DFT results

At the PBEsol+DMFT level, Fe5SbAs3 (Imm2) shows a largest lasting moment of a d shell in the paramagnet of 1.962 μB and a largest instantaneous moment of a d shell of 2.417 μB.
At the PBEsol+DMFT level, a Mo-for-Fe substitution in B2 AlFe (1 out of 16) shows a largest lasting moment of a d shell in the paramagnet of 0.732 μB and a largest instantaneous moment of a d shell of 1.818 μB.
According to PBEsol+DMFT, Fe substituting for Co in CaCo2SiP (I4mm) (1 in 10) has a largest lasting moment of a d shell in the paramagnet of 0.240 μB and a largest instantaneous moment of a d shell of 1.678 μB.
At the PBEsol+DMFT level, the (100) facet of Mn$_{3}$Sr$_{2}$As$_{2}$O$_{2}$ (I4/mmm) (film 7.8 angstroms in thickness) shows a largest lasting moment of a d shell in the paramagnet of 4.639 μB and a largest instantaneous moment of a d shell of 4.675 μB.
According to PBEsol+DMFT, the (100) facet of NbSiSb (P4/nmm) (film 3.6 angstroms in thickness) has a largest lasting moment of a d shell in the paramagnet of 0.467 μB, a largest instantaneous moment of a d shell of 1.843 μB and a mass enhancement of the quasiparticles of 1.297.
According to PBEsol+DMFT, the (110) facet of WVGeSi$_{3}$ (P4mm) (film 4.5 angstroms in thickness) has a largest lasting moment of a d shell in the paramagnet of 0.556 μB, a largest instantaneous moment of a d shell of 1.973 μB and a mass enhancement of the quasiparticles of 1.257.
According to PBEsol+DMFT, Sn$_{3}$RuFe$_{2}$ (Imma) has a largest lasting moment of a d shell in the paramagnet of 2.202 μB and a largest instantaneous moment of a d shell of 2.498 μB.
At the PBEsol+DMFT level, the (100) facet of trirutile VTa$_{2}$O$_{6}$ (film 9.5 angstroms in thickness) (remark: not the ground state) shows a largest lasting moment of a d shell in the paramagnet of 2.918 μB and a largest instantaneous moment of a d shell of 3.005 μB.
According to PBEsol+DMFT, the (001) facet of RhLaBN (P4/nmm) (film 7.5 angstroms in thickness) has a largest lasting moment of a d shell in the paramagnet of 0.000 μB, a largest instantaneous moment of a d shell of 1.222 μB and a mass enhancement of the quasiparticles of 1.016.
At the PBEsol+DMFT level, the (100) facet of IrFeCaP$_{2}$ (I$\bar{4}$m2) (film 3.9 angstroms in thickness) (remark: doubtful: the cells may differ in a second way, such as a distortion that only some of them made, so their differences needn't come from the stated change) shows a largest lasting moment of a d shell in the paramagnet of 1.745 μB, a largest instantaneous moment of a d shell of 2.195 μB and a mass enhancement of the quasiparticles of 4.217.
According to PBEsol+DMFT, RuRb$_{2}$Cl$_{4}$Br$_{2}$ (I4/mmm) has a largest lasting moment of a d shell in the paramagnet of 1.757 μB and a largest instantaneous moment of a d shell of 2.140 μB.
According to PBEsol+DMFT, a N-for-S substitution in Mn$_{2}$CuS$_{4}$ (Fd$\bar{3}$m) (with 6.25% nitrogen) has a largest lasting moment of a d shell in the paramagnet of 2.787 μB and a largest instantaneous moment of a d shell of 3.110 μB.
At the PBEsol+DMFT level, a (001) film of FeAs (about 9 Å thick, with Sb for the outermost As) shows a largest lasting moment of a d shell in the paramagnet of 1.821 μB, a largest instantaneous moment of a d shell of 2.283 μB and a mass enhancement of the quasiparticles of 3.303.
At the PBEsol+DMFT level, a Zn-for-Ni substitution (12-fold site) in Ni$_{7}$As$_{2}$Te (I4/mmm) (with 7.14% zinc) shows a largest lasting moment of a d shell in the paramagnet of 0.101 μB and a largest instantaneous moment of a d shell of 0.990 μB.
According to PBEsol+DMFT, Rh$_{2}$TaMg (P4/mmm) has a largest lasting moment of a d shell in the paramagnet of 0.065 μB, a largest instantaneous moment of a d shell of 1.158 μB and a mass enhancement of the quasiparticles of 1.054.
At the PBEsol+DMFT level, Zn$_{2}$NiIr$_{2}$FeTa$_{2}$ (P$\bar{4}$m2) shows a largest lasting moment of a d shell in the paramagnet of 0.460 μB and a largest instantaneous moment of a d shell of 1.772 μB.
At the PBEsol+DMFT level, MnLaGe (P4/nmm) shows a largest lasting moment of a d shell in the paramagnet of 2.501 μB and a largest instantaneous moment of a d shell of 2.981 μB.
At the PBEsol+DMFT level, Pd$_{10}$VTa (C2/m) shows a largest lasting moment of a d shell in the paramagnet of 1.691 μB, a largest instantaneous moment of a d shell of 2.413 μB and a mass enhancement of the quasiparticles of 2.125.
At the PBEsol+DMFT level, the (110) surface of RuB2 (Pmmn) (4.9 Å film) shows a largest lasting moment of a d shell in the paramagnet of 0.038 μB, a largest instantaneous moment of a d shell of 1.523 μB and a mass enhancement of the quasiparticles of 1.118.
At the PBEsol+DMFT level, a C-for-N substitution (site 4 of 8) in ZrHfCr$_{2}$N$_{4}$ (R3m) (with 12.5% carbon) shows a largest lasting moment of a d shell in the paramagnet of 2.095 μB and a largest instantaneous moment of a d shell of 2.561 μB.
According to PBEsol+DMFT, cubic FeBaO$_{3}$ has a largest lasting moment of a d shell in the paramagnet of 3.810 μB and a largest instantaneous moment of a d shell of 3.965 μB.
At the PBEsol+DMFT level, a Ti-for-Hf substitution in Fe$_{5}$Hf (F$\bar{4}$3m) (1 out of 4) shows a largest lasting moment of a d shell in the paramagnet of 2.306 μB and a largest instantaneous moment of a d shell of 2.639 μB.
At the PBEsol+DMFT level, the (110) facet of Al$_{5}$Cu$_{2}$Ni$_{2}$Co (P4mm) (film 4.1 angstroms in thickness) shows a largest lasting moment of a d shell in the paramagnet of 0.536 μB, a largest instantaneous moment of a d shell of 1.441 μB and a mass enhancement of the quasiparticles of 1.458.
At the PBEsol+DMFT level, MnTi3C2As2 (P3m1) shows a largest lasting moment of a d shell in the paramagnet of 1.598 μB and a largest instantaneous moment of a d shell of 2.408 μB.